Calculated properties

formula & symmetry & case & theory & remark & result \\
\hline
Ca$_2$Ge$_2$NiRu & P$\bar{4}$m2, no. 115 & neutral Ge-on-Ru antisite defect (Ge$_\text{Ru}$), 24-atom cell & r²SCAN+rVV10 & - & N(E) within ~0.4 eV of E$_F$ 0.529 states/eV per atom \\
ordered Mg$_{0.625}$Zn$_{0.375}$O & F222, no. 22 & - & r2SCAN & - & length of lattice vector a 5.975 Å; unit-cell parameter b 8.469 Å; length of lattice vector c 11.96 Å \\
Zr3In2Al & P4/mmm & - & PBEsol & - & bulk modulus B$_0$ 106 GPa \\
Al$_5$MgPt & P4/mmm, no. 123 & substitutional Zn impurity at the Al site (Zn$_\text{Al}$) (11-fold site), 1 in 20 & BEEF-vdW & - & N(E) within ~0.4 eV of E$_F$ 0.339 states/eV per atom \\
CuGa$_3$Ir$_4$La$_2$ & P$\bar{4}$m2, no. 115 & neutral Ir-site vacancy (V$_\text{Ir}$) (site 2 of 3), 30-atom cell, from the pure elements & HSE06 & doubtful: it includes the strain energy of another functional's geometry & formation energy 1.64 eV \\
ordered HfS$_{1.4}$Se$_{0.6}$ & - & substitutional As impurity at the S site (As$_\text{S}$) (site 6 of 7) in a sheet, 1 in 14 & r²SCAN+rVV10 & - & work function φ 6.21 eV \\
ordered W$_{0.25}$Mo$_{0.75}$SSe & P$\bar{6}$m2, no. 187 & neutral S-on-Se antisite defect (S$_\text{Se}$) (next to 3 Mo), 36-atom cell, from the pure elements & rev-vdW-DF2 & - & formation energy -0.57 eV \\
BiTe$_3$Y$_4$(100) & I4/mmm, no. 139 & 6.1 Å film & HSE06 & - & work function φ 3.34 eV \\